bare tungsten(110), reaction Mo(MeCp)(CO)2(NO) → O* + C8H7MoNO2* (Mo(MeCp)(CO)2(NO) = dicarbonyl(methylcyclopentadienyl)(nitrosyl)molybdenum) at a full inhibitor layer of aniline (bound by aniline → C6H6N* + ½ H2; 2.0 per nm²), 1.48 nm² supercell, gas pressure 10 Pa by transition-state theory on r2SCAN+rVV10 (remark: not checked against measurements; an upper limit; with estimated vibrations) => log10 of the net rate per site in s⁻¹, ignoring competing reactions (150 °C) 4.2, log10 of the net rate per site in s⁻¹, ignoring competing reactions (250 °C) 4.2, log10 of the net rate per site in s⁻¹, ignoring competing reactions (350 °C) 4.1
Si(100)-(2×1), with one H on each dimer atom, reaction Si-H* + SiH3Cl → Si-SiH3* + HCl, 1.18 nm² cell, gas at 10 Pa by transition-state theory on r2SCAN+rVV10 (remark: this method missed its lab check on sticking probabilities; with estimated vibrations) => log10 of the net rate per site in s⁻¹, ignoring competing reactions (150 °C) -17.5, log10 of the net rate per site in s⁻¹, ignoring competing reactions (250 °C) -13.8, log10 of the net rate per site in s⁻¹, ignoring competing reactions (350 °C) -11.3, log10 of the net rate per site in s⁻¹, ignoring competing reactions (450 °C) -9.5